{"compound": "rutile TiO2", "space_group": "P42/mnm", "system": "Cr on Ti's site, net spin 2 μB at charge 0 and 3 μB at charge -1", "method": "HISS", "remark": "depends on the cell's size; the host also self-traps holes; such barriers missed their lab check, and real ones can be far lower", "classical capture barrier from the configuration-coordinate curves (hole capture at charge -1) [eV]": 0.00, "Marcus capture barrier (hole capture at charge -1) [eV]": 0.00}
{"compound": "baddeleyite-type HfO2", "system": "pair made of substitutional barium on the hafnium site and hydrogen in an interstitial position, spin state with total moment 0 μB for defect charge +1 and 1 μB for defect charge 0", "method": "HSE06", "remark": "one charge is never the lowest (negative U); from an extrapolated curve; such barriers missed their lab check, and real ones can be far lower", "classical capture barrier from the configuration-coordinate curves (electron capture at charge +1) [eV]": 0.01, "Marcus capture barrier (electron capture at charge +1) [eV]": 0.07}